rev-vdW-DF2 run on SrRuCoAs2 (space group I-4m2, tetragonal), neutral antisite ruthenium on the cobalt sublattice (RuCo), 25-atom cell, from the pure elements (remark: doubtful: it includes the strain energy of another functional's geometry) finished: defect formation energy = 0.05 eV
SevenNet-0 (machine-learned potential) run on Rb2CaZn2SeS3 (space group Cm, monoclinic) finished: volume = 26.7 Å³/atom
r2SCAN+D3(BJ) run on ZrSnS4 (space group C2/m, monoclinic), nanosheet, 1 layer finished: mean electron mass = 0.89 m_e
BEEF-vdW run on HfNbPd (space group P4/nmm), (100) surface, 5.1 Å film (remark: doubtful: it includes the strain energy of another functional's geometry) finished: surface energy = 2.20 J/m2